{"compound": "Ag₂GaInSe₂Te₂", "space_group": "C2", "method": "r2SCAN+rVV10, without spin-orbit coupling, at 300 K", "electron DOS mass [mₑ]": 0.08, "valence-band DOS effective mass [mₑ]": 1.14}
{"compound": "KNaSiF6", "space_group": "Pnma", "method": "r2SCAN+rVV10", "electron DOS mass [mₑ]": 0.58, "valence-band DOS effective mass [mₑ]": 12.98, "smallest splitting between the lowest and next conduction bands near the conduction band minimum [eV]": 1.53, "lightest principal electron mass [mₑ]": 0.58, "heaviest principal electron mass [mₑ]": 0.59, "energy of the lowest opposite-spin conduction state above the conduction band minimum [eV]": 0.00}
{"compound": "O₁₂Sr₄TiZr₃", "space_group": "P1̄", "method": "r2SCAN+rVV10", "electron DOS mass [mₑ]": 1.74, "valence-band DOS effective mass [mₑ]": 6.65, "smallest splitting between the lowest and next conduction bands near the conduction band minimum [eV]": 0.25, "lightest principal electron mass [mₑ]": 0.56, "energy of the lowest opposite-spin conduction state above the conduction band minimum [eV]": 0.00, "vertical energy gap from the conduction band edge to the next band up [eV]": 0.34}
{"compound": "GeS₄Sr₂", "space_group": "Ama2", "method": "r²SCAN", "electron DOS mass [mₑ]": 0.61, "valence-band DOS effective mass [mₑ]": 2.17, "smallest splitting between the lowest and next conduction bands near the conduction band minimum [eV]": 0.52, "lightest principal electron mass [mₑ]": 0.51, "heaviest principal electron mass [mₑ]": 0.82, "energy of the lowest opposite-spin conduction state above the conduction band minimum [eV]": 0.00}
{"compound": "Li₃O₆SbZn₂", "space_group": "C2/m", "method": "r²SCAN", "electron DOS mass [mₑ]": 0.43, "valence-band DOS effective mass [mₑ]": 4.77, "smallest splitting between the lowest and next conduction bands near the conduction band minimum [eV]": 3.23, "lightest principal electron mass [mₑ]": 0.41, "heaviest principal electron mass [mₑ]": 0.50, "energy of the lowest opposite-spin conduction state above the conduction band minimum [eV]": 0.00}
{"compound": "PbMgCdO4", "space_group": "Imma", "method": "r2SCAN+rVV10", "electron DOS mass [mₑ]": 0.23, "valence-band DOS effective mass [mₑ]": 12.61, "smallest splitting between the lowest and next conduction bands near the conduction band minimum [eV]": 2.34, "lightest principal electron mass [mₑ]": 0.21, "heaviest principal electron mass [mₑ]": 0.26, "energy of the lowest opposite-spin conduction state above the conduction band minimum [eV]": 0.00}
{"compound": "O₇Sc₂Ti₂", "space_group": "Fd3̄m", "method": "r2SCAN+rVV10", "electron DOS mass [mₑ]": 1.29, "valence-band DOS effective mass [mₑ]": 4.92, "smallest splitting between the lowest and next conduction bands near the conduction band minimum [eV]": 0.37, "lightest principal electron mass [mₑ]": 1.44, "heaviest principal electron mass [mₑ]": 1.44, "energy of the lowest opposite-spin conduction state above the conduction band minimum [eV]": 0.00}
{"compound": "Cd₂Se₃Zn", "space_group": "Cc", "method": "r2SCAN+rVV10, without spin-orbit coupling, at 300 K", "electron DOS mass [mₑ]": 0.11, "valence-band DOS effective mass [mₑ]": 1.65}
{"compound": "pyrochlore Gd₂O₇Zr₂", "method": "r2SCAN+rVV10", "electron DOS mass [mₑ]": 0.78, "valence-band DOS effective mass [mₑ]": 1.78, "smallest splitting between the lowest and next conduction bands near the conduction band minimum [eV]": 0.99, "lightest principal electron mass [mₑ]": 0.81, "heaviest principal electron mass [mₑ]": 0.81, "energy of the lowest opposite-spin conduction state above the conduction band minimum [eV]": 0.00}
{"compound": "Mg3Al14O24", "space_group": "Cm", "method": "r2SCAN+rVV10", "electron DOS mass [mₑ]": 0.40, "valence-band DOS effective mass [mₑ]": 10.55, "smallest splitting between the lowest and next conduction bands near the conduction band minimum [eV]": 2.14, "lightest principal electron mass [mₑ]": 0.40, "heaviest principal electron mass [mₑ]": 0.41, "energy of the lowest opposite-spin conduction state above the conduction band minimum [eV]": 0.00}
{"compound": "O₅Sc₂Sr₂", "space_group": "Pbam", "method": "r²SCAN", "electron DOS mass [mₑ]": 0.98, "valence-band DOS effective mass [mₑ]": 6.55, "smallest splitting between the lowest and next conduction bands near the conduction band minimum [eV]": 0.45, "lightest principal electron mass [mₑ]": 0.78, "heaviest principal electron mass [mₑ]": 1.17, "energy of the lowest opposite-spin conduction state above the conduction band minimum [eV]": 0.00}
{"compound": "CaGa₄O₇", "space_group": "C2/c", "method": "a calculation of effective masses (r2SCAN on HSE06's structure, without spin-orbit coupling)", "electron DOS mass [mₑ]": 0.37, "valence-band DOS effective mass [mₑ]": 6.12, "⟨mh*⟩ [mₑ]": 2.81, "smallest splitting between the lowest and next conduction bands near the conduction band minimum [eV]": 2.75, "lightest principal electron mass [mₑ]": 0.37, "heaviest principal electron mass [mₑ]": 0.39}
{"compound": "chalcopyrite AgAlSe2", "space_group": "I-42d", "method": "r2SCAN+rVV10", "electron DOS mass [mₑ]": 0.17, "valence-band DOS effective mass [mₑ]": 1.43, "smallest splitting between the lowest and next conduction bands near the conduction band minimum [eV]": 0.94, "lightest principal electron mass [mₑ]": 0.16, "heaviest principal electron mass [mₑ]": 0.17, "energy of the lowest opposite-spin conduction state above the conduction band minimum [eV]": 0.00}
{"compound": "SrSbO2Cl", "space_group": "Cmcm", "method": "r2SCAN+rVV10", "electron DOS mass [mₑ]": 1.29, "valence-band DOS effective mass [mₑ]": 6.31, "smallest splitting between the lowest and next conduction bands near the conduction band minimum [eV]": 0.81, "lightest principal electron mass [mₑ]": 0.55, "heaviest principal electron mass [mₑ]": 1.26, "energy of the lowest opposite-spin conduction state above the conduction band minimum [eV]": 0.00}
{"compound": "Cd3Zn8SnTe12", "space_group": "P1", "method": "r2SCAN, at 300 K", "electron DOS mass [mₑ]": 0.15, "valence-band DOS effective mass [mₑ]": 1.72}
{"compound": "BaClO₂Sb", "space_group": "Cmcm", "method": "r2SCAN+rVV10", "electron DOS mass [mₑ]": 1.51, "valence-band DOS effective mass [mₑ]": 6.23, "smallest splitting between the lowest and next conduction bands near the conduction band minimum [eV]": 0.90, "lightest principal electron mass [mₑ]": 0.53, "heaviest principal electron mass [mₑ]": 1.86, "energy of the lowest opposite-spin conduction state above the conduction band minimum [eV]": 0.00}